crystal & system & functional & remark & E$_{B}$(Rh 3d5/2) (E$_{F}$ = 0, calibrated to one experimental line) [eV] & Rh 3d5/2 core-level shift with respect to the substrate line [eV] & Rh 3d5/2 core-level shift excluding final-state screening, relative to the same line of the substrate [eV] & relaxation contribution to the Rh 3d5/2 chemical shift with respect to the substrate peak [eV] \\
\hline
Rh(111) (clean surface) & surface Rh atom (bonded to 9 Rh, and to C and Ru of the adsorbate; 0.3 Å above the adsorbate-free surface's top heavy atom) beside intact adsorbed RuCp2, coverage = 1.01/nm2 & r²SCAN ΔSCF on r²SCAN+rVV10 geometries & its lab check passed, but had no case like this; partly dissociated, with a bond stretched by over 18%; at best metastable, as a reacted form is lower & 306.98 & -0.24 & -0.44 & 0.20 \\